Computed values

Formula, System, Method, Remark, Transition-state energy referenced to the vapour-phase reactant [eV]
surface reaction Si2H6* → SiH3SiH2* + H* over Ru(0001) in the presence of 2.5 adsorbed acac groups per nm², "1.59 nm² cell, acac: acetylacetonate", rev-vdW-DF2, this method missed its lab check on clean surfaces' barriers; any barrier to entering the layer is left out, -4.20
the reaction MoCp(CO)2(NO)* → MoCp(CO)2* + NO* on Mo(321) precovered with 10.8 H per nm², 1.67 nm² cell, r2SCAN+rVV10//rev-vdW-DF2, "the same calculation in rev-vdW-DF2 missed its lab check on clean surfaces' barriers; a lower path, on which other bonds change too, may exist", -4.43